* La2MgPdO6 (P21/c), electrons: HSE06 + spin-orbit coupling Seebeck coefficient at 600 K (doping 1e+18 per cm³) -729 μV/K, Seebeck coefficient at 600 K (doping 1e+19 per cm³) -531 μV/K, Seebeck coefficient at 600 K (doping 1e+20 per cm³) -334 μV/K, Seebeck coefficient at 600 K (doping 1e+21 per cm³) -149 μV/K
* rhombohedral Zn3Ga2Se6 (R3), at a temperature of 300 K: r2SCAN meta-GGA lattice thermal conductivity (a) 5.7 W/(m K), lattice thermal conductivity (b) 5.7 W/(m K), lattice thermal conductivity (c) 6.7 W/(m K)
* monoclinic La2SiO5 (C2/c), at a temperature of 300 K: r2SCAN meta-GGA lattice thermal conductivity within one 100 nm grain (a) 1.6 W/(m K), lattice thermal conductivity within one 100 nm grain (b) 1.1 W/(m K), lattice thermal conductivity within one 100 nm grain (c) 1.4 W/(m K)
* CrVO4-type InPO4 (Cmcm), at a temperature of 600 K: r2SCAN meta-GGA lattice thermal conductivity 5.0 W/(m K), isotopically pure lattice thermal conductivity 5.0 W/(m K), lattice thermal conductivity in 100 nm grains 3.6 W/(m K), lattice thermal diffusivity 1.7 mm²/s, isochoric heat capacity 2.96 MJ/(m³ K), heat capacity weighted anharmonic linewidth percent of frequency 3.6